Computed values

Crystal & Symmetry & Case & Theory & Remark & Formation energy per atom [eV atom⁻¹] \\
\hline
AlZrB$_{4}$ & Pmmm & superlattice with 1/1 periodicity & PET-MAD-S 1.6 (machine-learned potential) & - & -0.49 \\
ScCuTe2 & P-421m & - & DFT (PBEsol) & - & -0.74 \\
AgSb$_{2}$Sn & P4mm & - & SCAN & doubtful: it includes the strain energy of another functional's geometry & 0.25 \\
Ga$_{2}$Ti$_{6}$BC & C2/m & - & DFT (PBEsol) & - & -0.60 \\
InNbTa & I4mm & - & DFT (PBEsol) & - & 0.05 \\
TaAl2 & Cmmm & - & hybrid DFT (HSE06) & - & -0.29 \\
In2AlAs3 & P3m1 & - & DFT (PBEsol) & - & -0.25 \\
BiNaS$_{2}$ & Pm & - & WC & - & -0.76 \\
ordered Zr$_{0.5}$Ti$_{0.5}$Cu$_{2}$In & P4/mmm & - & AM05 & - & -0.20 \\
ThCa$_{2}$Te$_{4}$ & Cmmm & - & r²SCAN+D3(BJ)-ATM & - & -1.69 \\
SnMgBa$_{4}$ & P4/mmm & - & DFT (PBEsol) & - & -0.27 \\
V2Fe & P-3m1 & - & DFT (PBEsol) & - & -0.20 \\